Calculated properties

[rev-vdW-DF2] an adlayer of CHC on Ru(10-15), 1.35 nm² cell (remark: at best metastable in rev-vdW-DF2; a forced packing, past saturation): mean formation energy per adsorbate (11.8 per nm², against CH4(g) and H2(g)) = 2.70 eV
[r²SCAN] polar orthorhombic (Pca21) HfO2 with Al on 6.25% of the cation sites and Nb on 6.25% of the cation sites, (001) film, in-plane biaxial strain 0%, a single quasi-random Hf28Al2Nb2O64 configuration (remark: not checked against measurements): mean static permittivity (at fixed strain) = 23.2, static permittivity normal to the film (at fixed strain) = 24.8, mean optical permittivity = 4.74, static permittivity along the long axis a (at fixed strain) = 19.3, static permittivity along b (at fixed strain) = 25.5, static permittivity along the polar axis c (at fixed strain) = 24.8
[r2SCAN ΔSCF] amorphous ZrO2 between TiN(001) electrodes with 5.2 more O per nm², Zr atom (bonded to 6 O at 1.91 to 2.21 Å; 3.2 Å into the amorphous ZrO2 from the electrode's outer plane) in a stack (remark: atoms' shifts narrowly missed their lab check; one small model of the interface; the oxide's binding energies are probably too high): difference of the Zr 3d binding energy from that of gaseous ZrF4 (the solid's counted from the Fermi level, and the gas's from the vacuum level) = -9.62 eV
[HSE06 on r2SCAN geometries] amorphous In-Ga mixed oxide with a molar In-to-Ga ratio of 1:1, O atom (bonded to 3 Ga; 3.89 Å from the defect) at an O vacancy holding two H (charge +2; as one H on metal and a hydroxyl; the missing O was bonded to 1 In and 2 Ga; nearest metals In at 2.0 Å, Ga at 2.2 Å, Ga at 2.2 Å, Ga at 3.2 Å and In at 3.3 Å) (remark: such values missed their lab check; a learned potential made the glass; the structure isn't a minimum in HSE06): quadrupole coupling C_Q of ¹⁷O = 6.81 MHz